DFT-r2SCAN predicts that TiYGe<sub>4</sub> in Amm2 has a d<sub>NN</sub>(Ge–Ge) of 2.50 Å, a NN Ti–Ge separation of 2.74 Å and a NN Y–Ge separation of 2.90 Å. r²SCAN+rVV10 predicts that CsBiBr4 in P21/c has a NN Bi–Br separation of 2.70 Å and a NN Cs–Br separation of 3.57 Å. DFT-r2SCAN predicts that CsGd2F7 in Cmmm has a NN Gd–F separation of 2.24 Å and a NN Cs–F separation of 3.13 Å. r²SCAN+rVV10 gives C<sub>11</sub>H<sub>20</sub>N<sub>2</sub>O<sub>4</sub> in P-1 a NN H–O separation of 0.99 Å, a NN C–H separation of 1.09 Å, a NN C–O separation of 1.40 Å and a NN C–N separation of 1.46 Å. r²SCAN+rVV10 predicts that AuSr<sub>8</sub>N<sub>4</sub> in R-3m has a NN Sr–N separation of 2.59 Å and a NN Sr–Au separation of 3.14 Å. r²SCAN+rVV10 predicts that TaPtTe2 in P21/c has a NN Pt–Te separation of 2.62 Å and a NN Ta–Te separation of 2.80 Å. r²SCAN+U+rVV10 predicts that VTlCs<sub>2</sub>I<sub>6</sub> in C2/m has a NN V–I separation of 2.78 Å, a NN Tl–I separation of 3.28 Å and a NN Cs–I separation of 3.87 Å. DFT-r2SCAN predicts that Rh6GeB3 in P21/m has a NN Rh–B separation of 2.09 Å and a NN Rh–Ge separation of 2.44 Å. r²SCAN+U predicts that RbCaNpCl6 in P-31c has a NN Ca–Cl separation of 2.74 Å, a NN Np–Cl separation of 2.77 Å and a NN Rb–Cl separation of 3.31 Å. r²SCAN+rVV10 predicts that SbF<sub>3</sub> in Imm2 has a NN Sb–F separation of 1.94 Å. r²SCAN+rVV10 predicts that SmLaK<sub>2</sub>S<sub>4</sub> in P2/m has a NN Sm–S separation of 2.82 Å, a NN La–S separation of 2.89 Å and a NN K–S separation of 3.18 Å. DFT-r2SCAN gives RuRhPdPt in P4mm a NN Ru–Rh separation of 2.61 Å, a d<sub>NN</sub>(Pd–Pd) of 2.71 Å and a d<sub>NN</sub>(Pt–Pt) of 2.71 Å. DFT-r2SCAN predicts that Ga<sub>3</sub>Au<sub>2</sub>Ca in C2/m has a d<sub>NN</sub>(Ga–Ga) of 2.42 Å, a NN Au–Ga separation of 2.57 Å and a NN Ca–Ga separation of 3.08 Å. r²SCAN+rVV10 predicts that ZrSc<sub>2</sub>Rb<sub>2</sub>S<sub>6</sub> in C2/m has a NN Zr–S separation of 2.57 Å, a NN Sc–S separation of 2.59 Å and a NN Rb–S separation of 3.27 Å. r²SCAN+U gives Mn<sub>4</sub>TlO<sub>8</sub> in C2/m a NN Mn–O separation of 1.90 Å and a NN Tl–O separation of 2.89 Å. r²SCAN+U+rVV10 gives VBa<sub>2</sub>Br<sub>6</sub> in P2<sub>1</sub>/c a NN V–Br separation of 2.63 Å and a NN Ba–Br separation of 3.24 Å. r²SCAN+rVV10 predicts that Rb3GeSe3 in C2/m has a NN Ge–Se separation of 2.37 Å and a NN Rb–Se separation of 3.38 Å. r²SCAN+U+rVV10 gives CoSrCl<sub>4</sub> in I4<sub>1</sub>/a a NN Co–Cl separation of 2.29 Å and a NN Sr–Cl separation of 2.96 Å. DFT-r2SCAN predicts that Sn<sub>2</sub>Rh<sub>2</sub>Mg<sub>3</sub> in R-3m has a NN Rh–Sn separation of 2.64 Å, a NN Mg–Rh separation of 2.73 Å and a d<sub>NN</sub>(Mg–Mg) of 2.93 Å. r²SCAN+rVV10 gives MnSrGe in P4/nmm a NN Mn–Ge separation of 2.66 Å and a NN Sr–Ge separation of 3.24 Å. DFT-r2SCAN gives Tm<sub>5</sub>As<sub>2</sub>O<sub>10</sub>Cl in C2/m a NN As–O separation of 1.75 Å, a NN Tm–O separation of 2.16 Å and a NN As–Cl separation of 2.99 Å. DFT-r2SCAN gives RbH<sub>2</sub>PO<sub>2</sub> in Pnma a NN H–P separation of 1.42 Å, a NN P–O separation of 1.51 Å and a NN Rb–O separation of 2.86 Å. DFT-r2SCAN predicts that Sc6BiP2Te3 in C2/m has a NN Sc–P separation of 2.59 Å, a NN Sc–Te separation of 2.87 Å and a NN Sc–Bi separation of 2.88 Å. r²SCAN+U+rVV10 predicts that MnCu<sub>2</sub>Cs<sub>3</sub>Br<sub>8</sub> in P-3m1 has a NN Cu–Br separation of 2.30 Å, a NN Mn–Br separation of 2.66 Å and a NN Cs–Br separation of 3.42 Å.